Simulation summary

| compound | symmetry | system | theory | volume per atom [Å³/atom] |
|---|---|---|---|---|
| TiPtSe4 | P2/m | at 4 GPa | r2SCAN+D3(BJ) | 20.1 |
| ordered Mg$_{0.25}$Zn$_{0.75}$O | Cc | - | BLYP | 12.7 |